- α-quartz SiO2(0001) with 9.7 geminal silanols per nm², etch step (*O)2SiF2 + HCl(g) + H2O(g) → (*O)SiClF2 + *OH + H2O(g) (HCl breaking the Si-O back bond, with H2O as the proton's relay), 1.44 nm² cell: r²SCAN+rVV10 (remark: not checked against measurements; a proton is already shared or passed in the adsorbed state) co-adsorption energy of the two reactant molecules (negative if bound) -1.24 eV
- V_N carrying 2 extra H atoms near the Si₃N₄/Si(001) heterointerface, 2.1 Å from interface 1 on the amorphous Si₃N₄ side: r2SCAN meta-GGA (remark: one site in one model; shallow levels aren't counted; includes a wider rearrangement of the stack; the defect moves or rebonds away from this site) stable charge q for EV ≤ EF ≤ EC of Si -1 e
- bare Cu(111) surface, C atom (bonded to 3 H and N) of intact adsorbed HNEtMe, θ = 1.14 nm⁻²: r²SCAN on r²SCAN+rVV10 geometries Bader effective charge of carbon in the ground state 0.28 e, Bader charge on C in the core-hole state, including the charge of the hole -0.81 e, Bader electrons gained by the adsorbate upon core-hole creation (overestimates the charge transfer) 0.36
- Mo atom inserted into amorphous ZrO₂, mean of per-cell minimum-energy sites: DD-PBE0 on r²SCAN geometries (remark: not checked against measurements; a learned potential made the glass; charge or spin leaves the guest in some cells) (3+/2+) charge transition level above the VBM 4.06 eV
- MgZn₃Se₄ (P-43m), Ti dopant on a Zn site, ordered alloy, under the most favorable growth conditions for the defect, Δμ_Ti = -0.95 eV and Δμ_Zn = -0.01 eV relative to the elemental phases: r²SCAN with HSE06 band edges (remark: not checked against measurements) formation energy at the VBM for charge state +2 -1.41 eV, formation energy at the VBM for charge state +1 -0.66 eV, formation energy at the VBM for charge state 0 1.04 eV, defect formation energy with EF halfway between the VBM and CBM 0.66 eV
- monoclinic gallium(III) oxide, Li–Al complex (Li_{Ga}–Al_{Ga}), charge -1, spin 1/2, on the Ga site with 4 O at a mean 1.84 Å and the Ga site with 6 O at a mean 2.00 Å, about C1 symmetry, nucleus: O with 2 Ga at 1.78 to 1.84 Å and 1 Li at 1.83 Å, 2.94 Å from the atom with the most spin: r²SCAN on HSE06 geometries ¹⁷O quadrupolar coupling constant CQ -5.48 MHz, atomic spin population (Voronoi partitioning) 0.048 electrons
- amorphous In-Ga-Zn-O (In:Ga:Zn = 3:1:1), O atom (of a hydroxyl; neighbours Zn at 2.00 Å (which has 4 O), In at 2.24 Å (5 O), In at 2.52 Å (5 O); H at 0.992 Å; 0.99 Å from the defect) at an O vacancy holding two H (charge +2; as one H on metal and a hydroxyl; the missing O was bonded to 3 In and 1 Zn; nearest metals In at 2.1 Å, In at 2.2 Å, Zn at 2.7 Å, In at 2.7 Å and Zn at 2.9 Å): HSE06 on r²SCAN geometries (remark: such values missed their lab check; a learned potential made the glass) ¹⁷O quadrupolar coupling constant C_Q -3.57 MHz, EFG tensor asymmetry 0.50
- a single Co adatom on one layer of pseudomorphic Ru on Pt(111): DFT (PBEsol) (remark: the added element's arrangement is assumed) adatom–Ru bond length (shortest) at the lowest-barrier diffusion transition state 2.23 Å, saddle-point height over the outermost atom of the clean surface, lowest-energy hopping path 1.52 Å, Bader charge at the transition state of the lowest-barrier hop 0.12 e, size of the adatom's Hirshfeld spin moment at the activated state of the easiest hop 1.71 Bohr magnetons
- silicon (Si), Ta substitutional, charge state +1, Ta relaxed off-center: PBEsol (partly with r²SCAN force constants) + T-matrix (remark: not checked against measurements; from a small supercell, whose images affect the defect strongly) lowest phonon resonance frequency (sharp or broad resonance) in the scattering phase shifts 2.2 THz
- HZO (HfZrO₄) (P2₁), interstitial Pt atom, alloy with ordered site occupancies: DD-RSH-CAM (remark: a lower state may be missing; spin-orbit coupling matters here, and is left out; less sure for a partly filled d or f shell; this method missed its lab check) (4+/2+) charge transition level above the VBM 2.34 eV, (4+/2+) charge transition level below the CBM 4.38 eV, (2+/0) charge transition level above the VBM 3.81 eV, (2+/0) charge transition level below the CBM 2.91 eV
- polar orthorhombic (Pca21) ZrO2 with In on 6.25% of the cation sites and compensating vacancies on 1.56% of the O sites, (111) film at -2% biaxial strain, one quasi-random Zr30In2O63 cell, lowest unconstrained path found for polarization reversal in 32 formula units: r2SCAN meta-GGA (remark: not checked against measurements) polarization reversal barrier 16.3 meV per formula unit
- gas-phase ligand-exchange TS for MoO₂I₂ + Al(C₂H₅)₃ → MoO₂(C₂H₅)I + Al(C₂H₅)₂I, reaction path with spin multiplicity 1: ωB97X-D3(BJ) Mo-I distance (breaking bond) 2.57 Å, order of the breaking molybdenum-iodine bond from Mayer analysis 1.21, Al-C distance (breaking bond) 2.02 Å, order of the breaking aluminum-carbon bond from Mayer analysis 0.83, Mo-C distance (forming bond) 3.07 Å, MBO(Mo···C) for the bond being formed 0.22
- CH₃OH on PF₃-precovered Mo(110) (3.6 PF₃/nm²), slab area 1.12 × 10⁻¹⁴ cm² per cell: rev-vdW-DF2 shortest O-Mo distance (adsorbate O, surface Mo) 2.17 Å, intra-adsorbate C–H bond length 1.10 Å, intra-adsorbate C–O bond length 1.45 Å, intra-adsorbate O–H bond length 0.98 Å
- unpassivated GaAs(110) surface, etch step SOCl2(g) → Cl (on 1 Ga) + SOCl (on 1 As) (SOCl2 breaking its S-Cl bond), simulation box with 1.35 nm² in-plane area: RPBE//r²SCAN+rVV10 (remark: not checked against measurements; a lower path may exist) energy barrier from the adsorbed reactants to the transition state 0.14 eV, energy of the transition state with respect to the infinitely separated reactants 0.32 eV, backward activation energy Ea,b 0.95 eV, overall Ea (max. rise from any state to a later state) 0.32 eV
- β-silicon nitride (P6₃/m), Bi dopant on a Si site, charge 0, spin 1/2, about Cs symmetry, nucleus: Si with 4 N at 1.69 to 1.76 Å, 3.97 Å from the atom with the most spin: DD-PBE0 on HSE06 geometries (remark: this charge is never the stable one) atomic spin population (Voronoi partitioning) 0.005 electrons
- molybdenum phosphide (MoP) (P-6m2), diffusion of interstitial N: r²SCAN+rVV10 on rescaled r²SCAN geometries (remark: not checked against measurements) diffusion barrier in the (001) plane without zero-point correction 2.25 eV, diffusion barrier in the (001) plane with r2SCAN zero-point correction 2.21 eV
- monoclinic hafnia, Ti–Mg complex (Ti_{Hf}–Mg_{Hf}), μ_tot(q = -1) = 1 μB, μ_tot(q = -2) = 0 μB: HISS (remark: one charge is never the lowest (negative U)) configuration coordinate displacement ΔQ for the -1/-2 transition 3.31 amu^½ Å, largest atomic displacement between the -1 and -2 charge states 0.18 Å
- a-InGaO (In:Ga = 3:1), O atom (bonded to 4 In at 2.12 to 2.52 Å), melt-quench model no. 8, without defects: LAK on r²SCAN geometries (remark: such values missed their lab check; a learned potential made the glass) ¹⁷O quadrupolar coupling constant C_Q 1.93 MHz
- aluminum nitride (AlN), interstitial O atom, μ_tot(q = 0) = 0 μB, μ_tot(q = -1) = 1 μB: r2SCAN meta-GGA (remark: one charge is never the lowest (negative U); one vibration describes it poorly; such values missed their lab check) dimensionless Huang–Rhys coupling constant S for the defect relaxing in charge state 0 from its charge -1 geometry 59, energy of the effective phonon mode at charge 0, 1D configuration coordinate for the 0/-1 transition 38 meV, energy of the effective phonon mode at charge -1, 1D configuration coordinate for the 0/-1 transition 53 meV, FWHM at 0 K of the luminescence from hole capture by a centre of charge -1 0.51 eV
- Si₂₈B₆P₄O₇₅ glass (a borophosphosilicate with Si, B and P in the atomic proportions 14:3:2), reaction P-O + CH3OH → P-OCH3 + H-O of one molecule with one P-O bond, at one 1.57 Å bond picked as typical, with the attacked P bonded to 4 O, and the leaving O to 1 P and 1 Si at an angle of 163° to the bond, before the molecule comes: r²SCAN+rVV10 (remark: the glass is a bond-switching model) atoms-in-molecules (AIM) charge on the P undergoing attack 3.77 e, Bader charge on the leaving O atom -1.61 e
- amorphous In-Zn oxide (In:Zn = 5:1), O atom (neighbours Zn at 1.89 Å (which has 4 O), In at 2.07 Å (5 O), In at 2.14 Å (5 O), In at 2.34 Å (4 O); 2.79 Å from the defect) at an O vacancy (charge 0; the missing O was bonded to 3 In; nearest metals In at 1.5 Å, In at 1.9 Å, In at 2.7 Å, In at 2.8 Å and Zn at 2.9 Å): r²SCAN with a full core hole (remark: such values missed their lab check; a learned potential made the glass) shift in the O K-edge absorption threshold with respect to the same atom without the defect -0.16 eV, O K-edge absorption centroid shift relative to the same atom without the defect 0.01 eV
- the reaction Ni(CH2CHCH2)(Cp)* → Ni(CH2CHCH)(Cp)* + H* on Al/Ni-terminated NiAl(110) precovered with 22.4 Ni per nm², 0.94 nm² cell: harmonic transition-state theory on rev-vdW-DF2 (remark: this method missed its lab check on clean surfaces' barriers; the surface itself rearranges; the layer rearranges into a higher form than its reference, and a lower one may exist; only an estimate, as no saddle converged; may be too fast, as any rise to the separated fragments isn't counted) base-10 logarithm of the reactive sticking coefficient at 300 °C 0.0
- AlI₃ on Al/Ir-terminated IrAl(110) at an initial Al adatom coverage of 3.9 × 10¹⁴ cm⁻², slab area 1.02 × 10⁻¹⁴ cm² per cell: RPBE//rev-vdW-DF2 (remark: the same calculation in rev-vdW-DF2 missed its lab check on clean surfaces; it may split as it lands) ΔE_ads (negative for stable adsorption) -1.81 eV, weakening of adsorption relative to the clean surface (positive if weaker) 0.15 eV
- a-InGaO (In:Ga = 1:2), O atom (bonded to 2 Ga; 3.37 Å from the defect) at interstitial H (charge -1; as H on metal; nearest metals Ga at 1.8 Å, In at 2.1 Å, In at 2.4 Å, In at 3.3 Å and Ga at 3.5 Å): r2SCAN meta-GGA (remark: such values missed their lab check; a learned potential made the glass; usually not the lowest form at this charge; includes a lasting rearrangement of the glass; the sign means little, as η is near 1) ¹⁷O quadrupolar coupling constant C_Q -4.87 MHz, EFG tensor asymmetry 0.99